Computed values

r2SCAN predicts that InBiO$_4$ in Cmmm, #65 has a calculated energy gap including spin-orbit interaction of 0.00 eV.
r2SCAN predicts that PtSr$_2$Ge$_3$ in Fmmm, #69 has a calculated energy gap including spin-orbit interaction of 0.00 eV.
HSE06 gives Ta$_2$LaN$_4$ in Cmcm, #63 a calculated energy gap including spin-orbit interaction of 0.00 eV.
r2SCAN gives Au$_6$Pd$_2$Cr in C2/m, #12 a calculated energy gap including spin-orbit interaction of 0.00 eV.
r2SCAN gives Pd$_2$IrY$_5$ in Pbam, #55 a calculated energy gap including spin-orbit interaction of 0.00 eV.
r2SCAN+rVV10 predicts that VNaTe$_2$ in C2/m, #12 has a calculated energy gap including spin-orbit interaction of 0.00 eV.
HSE06 gives NiMg$_{30}$BiO$_{32}$ in Pmmm, #47 a calculated energy gap including spin-orbit interaction of 1.60 eV.
HSE06 predicts that Y$_3$TlNa$_4$O$_8$ in R-3m, #166 has a calculated energy gap including spin-orbit interaction of 2.98 eV.